DFT-r2SCAN gives MnPd6Bi (Fm-3m) a mean atomic volume of 16.1 Å³ per atom.

r2SCAN+rVV10 predicts that tetragonal Pb4Sn11WTe16 (I4/mmm, No. 139) has a mean atomic volume of 31.9 Å³ per atom.